- GaBP₂ in P-4m2, Bi_P defect, on 1 of 16 sublattice sites: HSE06 hybrid DFT calculated widest gap in the density of states around EF 0.833 eV, calculated highest occupied to lowest unoccupied eigenvalue gap 0.833 eV
- InAl₃P₂As₂ in P3m1, neutral V_As defect (next to 4 Al), simulation box of 32 atoms: r2SCAN meta-GGA (remark: doubtful: the moment doesn't fit the electron count, so bands are partly filled on this k-mesh) calculated widest gap in the density of states around EF 0.345 eV, calculated highest occupied to lowest unoccupied eigenvalue gap 0.000 eV
- AlAsSiS, isolated sheet: HSE06 hybrid DFT calculated widest gap in the density of states around EF 2.431 eV, calculated highest occupied to lowest unoccupied eigenvalue gap 2.431 eV
- magnesium orthosilicate in Fd-3m, Mn_Si defect, on 1 of 8 sublattice sites: OFR2 (remark: doubtful) calculated widest gap in the density of states around EF 1.433 eV; vs observed: undoped Mg2SiO4 (forsterite, Pnma): band gap = 8.4 eV (single crystal)
- germanium dioxide in I-42d, neutral V_O defect, simulation box of 24 atoms: GLLB-SC calculated widest gap in the density of states around EF 6.130 eV, calculated highest occupied to lowest unoccupied eigenvalue gap 6.130 eV; vs observed: undoped GeO2 (rutile, P42/mnm): band gap = 4.6 eV
- SiBiTe₃, neutral Si_Bi defect in a sheet, simulation box of 30 atoms: HSE06 hybrid DFT calculated widest gap in the density of states around EF 0.802 eV, maximum local spin moment 0.148 μ_B
- double perovskite Ca₂OsInO₆, neutral Ca_In defect, simulation box of 40 atoms: HSE06 hybrid DFT (remark: not the ground state) calculated widest gap in the density of states around EF 0.736 eV, calculated highest occupied to lowest unoccupied eigenvalue gap 0.239 eV, net μ_spin per cell 11 μ_B, maximum local spin moment 1.621 μ_B
- indium germanate in Fd-3m, Ru_Ge defect, on 1 of 8 sublattice sites: r2SCAN+rVV10 calculated widest gap in the density of states around EF 0.741 eV, calculated highest occupied to lowest unoccupied eigenvalue gap 0.741 eV; vs observed: undoped In2Ge2O7 (C2/m): band gap = 4.43 eV